Simulation summary

ScIr3, (111) film, about 9 Å thick by GGA-PBEsol -> calculated E_g 0.00 eV
Nb, slab cut parallel to the (110) plane, ~12 Å thick, outermost Nb replaced by Fe by GGA-PBEsol -> mean density of states in a window of roughly ±0.2 eV centred on E_F 1.458 states/eV per atom, spin polarization around the Fermi energy -30.93 %, highest spin magnetic moment among all atomic sites 2.462 Bohr magnetons
NaO2, slab cut parallel to the (010) plane, ~8 Å thick, outermost O replaced by C by GGA-PBEsol -> mean density of states in a window of roughly ±0.2 eV centred on E_F 0.357 states/eV per atom
β1-Ni3Si, Zn_Si center, 1/8 substitution by GGA-PBE -> highest spin magnetic moment among all atomic sites 0.061 Bohr magnetons
Ti3Nb2CN4 (Cm) by AM05 -> mean density of states in a window of roughly ±0.4 eV centred on E_F 0.398 states/eV per atom
(11-20) YScAlN3 surface (P3m1), film 6.3 angstroms in thickness by GGA-PBE (remark: doubtful: it includes the strain energy of another functional's geometry) -> specific surface energy 1.79 J/m2
HfTaNbC3 (P-3m1), Sc_Hf center, 1/6 substitution by WC -> mean density of states in a window of roughly ±0.4 eV centred on E_F 0.277 states/eV per atom
L12 Pd3Fe by GGA-PBEsol -> unit-cell edge length a 3.832 angstrom [observed: a = 3.84 Å (L1_2 (AuCu3 type))]
(0 0 1) monoclinic Ag2CO3 surface, film 5.0 angstroms in thickness by HSE06@PBE -> calculated minimum direct energy gap 3.218 eV
GaAl2As3, slab cut parallel to the (010) plane, ~12 Å slab cut parallel to the {110} planes of the cubic parent structure by PW91 -> conduction band minimum below the vacuum level 4.12 eV
cubic Cu3N, P_N center, 1/8 substitution by PET-OMAD-S (machine-learned potential) -> substitution energy E_sub 0.36 eV
Na2SO4 (Cmcm), neutral Na vacancy (4-fold site), 28-atom cell, from the pure elements by MACE-MPA-0 (machine-learned potential) -> formation energy E_f 4.04 eV
ordered Si0.375Ge0.625 (P-43m) by HSEsol -> calculated E_g 0.93 eV
ordered Hf0.5Zr0.5N (C2/m) by revPBE (remark: doubtful: it includes the strain energy of another functional's geometry) -> enthalpy of formation -1.78 eV/atom
corundum-type In2O3 (R-3c), (0001) surface, 9.6 Å film by GGA-PBE -> E_vac − E_VBM 6.34 eV [observed: In2O3 (Ia-3): ionisation energy = 8.15 eV]
gamma-Si3N4, C_N center, x_C = 12.5% by r²SCAN -> unit-cell edge length a 7.791 angstrom, average distance from the impurity site to the 4 nearest atoms 1.897 angstrom, atomic volume change ΔΩ/Ω_0 2.334 %
(1 1 0) zincblende CdSe surface, film 10.9 angstroms in thickness by GGA-PBEsol (remark: doubtful: it includes the strain energy of another functional's geometry) -> specific surface energy 0.34 J/m2
AgCuS (Pnma), Cd substituting for Cu, 1 in 8 by PBEsol+D3 (remark: doubtful: it includes the strain energy of another functional's geometry) -> substitution energy E_sub 0.89 eV
ordered Hg0.25Zn0.75S (Pm), neutral v_Zn center (site 3 of 3), biaxial strain: +2%, strain plane: (010) ({11-20} in the hexagonal basis), cell size: 32 atoms, reference: pure elements by r²SCAN+D4 -> formation energy E_f 4.31 eV
Ru2CoNi3Al6 (Cmmm), neutral Al_Ni center (8-fold site), supercell size: 36 atoms, reference: pure elements by r²SCAN -> formation energy E_f 1.44 eV
(1 1 0) MnCoNi2 surface (Pmmm), film 7.9 angstroms in thickness by LDA (remark: not the ground state; doubtful) -> net magnetic moment μ 1.04 μB/atom
LaGe2NbO8 (I-4m2) by WC (remark: doubtful) -> hole effective mass (harmonic mean over directions) 0.844 m₀
(1 0 0) ordered Mg0.6Zn0.4O surface (C2/m), film 8.7 angstroms in thickness by rigid-ion Morse (force field) -> specific surface energy 2.77 J/m2
(1 0 0) RuPt surface (Pmn21), film 6.8 angstroms in thickness by GGA-PBEsol -> work function 5.01 eV
ordered AlP0.75As0.25 (R3m), Ge_P center (site 2 of 3), 1/12 substitution by HSE (remark: doubtful) -> calculated largest spacing between adjacent energy levels near the Fermi level 1.430 eV, M_tot per cell 0.000 Bohr magnetons, highest spin magnetic moment among all atomic sites 0.000 Bohr magnetons
Janus PtSSe, isolated sheet, 1-layer by PBE+D3(BJ) (remark: doubtful) -> E_vac − E_VBM 5.61 eV
Ni4AuCuSn2 (R-3m), Co_Ni center (next to 3 Au, 1 Cu, 6 Ni and 4 Sn), x_Co = 6.25% by r²SCAN+rVV10 -> mean density of states in a window of roughly ±0.4 eV centred on E_F 0.555 states/eV per atom
GeSb2Se2Te2 (R3m), isolated sheet, 1-layer by rev-vdW-DF2 -> enthalpy of formation -0.12 eV/atom
(11-20) GaBN2 surface (R3m), film 7.2 angstroms in thickness by GGA-PBEsol -> specific surface energy 1.04 J/m2
LiC12 (P6/mmm), sheet, 2 layers by PBE+D3(BJ) -> average distance from each atom to its closest neighbor 1.499 angstrom, vertical distance between the top and bottom atoms 10.70 angstrom, average interlayer distance d 6.991 angstrom
Co3NiSi8 (Pm-3m), Sn_Si center, 1/16 substitution by GGA-PBE (remark: doubtful: it includes the strain energy of another functional's geometry) -> substitution energy E_sub 1.84 eV
(1 0 0) ZrO2 surface (P42/nmc), film 3.6 angstroms in thickness by HSE06@PBE -> E_vac − E_VBM 7.31 eV